According to PBEsol+U, a (001)-oriented MnCaF6 surface (Fm-3m) (8.1 Å thick) (remark: doubtful: it includes the strain energy of another functional's geometry) has a surface energy σ of 0.3 J/m².